First-principles data

AlMe3 adsorbed on Si(100)-(2×1), with one NH2 and one H on each dimer, and every NH2 on the same side of the row, undissociated, 0.85 molecules/nm² | r²SCAN+rVV10 | net QTAIM charge of the adsorbate -0.01 e | VL shift upon adsorption 0.76 eV
charge-compensated Cd-doped tetragonal HfO2 (P42/nmc) with Cd on 6.25% of cation sites and vacancies on 3.12% of O sites, no applied stress, one SQS realization with cell contents Hf30Cd2O62 | DFT-PBEsol (remark: the same calculation in r2SCAN+rVV10 missed its lab check; the tetragonal cell is distorted, and is tetragonal only on average) | ⟨ε^S⟩, static relative permittivity 28.0 | smallest principal component of the clamped static dielectric tensor 24.7 | intermediate principal value of the clamped static dielectric tensor 28.2 | maximum principal static dielectric constant, strain-clamped 30.9
amorphous InGaZnO4 (a-InGaZnO4), O atom (bonded to 2 In, 1 Ga and 1 Zn at 1.94 to 2.20 Å), quenched structure 5, no defects | r²SCAN with semicore states (remark: such values missed their lab check; a learned potential made the glass) | C_Q (e²qQ/h) of ¹⁷O -2.01 MHz
amorphous In-Ga-Zn oxide (In:Ga:Zn = 1:3:2), O atom (bonded to 1 Ga and 2 Zn; 3.82 Å from the defect) at an O vacancy holding two H (charge +2; as one H on metal and a hydroxyl; the missing O was bonded to 1 In, 1 Ga and 2 Zn; nearest metals Ga at 1.7 Å, Zn at 2.1 Å, Zn at 2.3 Å, In at 2.8 Å and Ga at 3.5 Å) | LAK on r²SCAN geometries (remark: such values missed their lab check; a learned potential made the glass) | C_Q (e²qQ/h) of ¹⁷O 4.67 MHz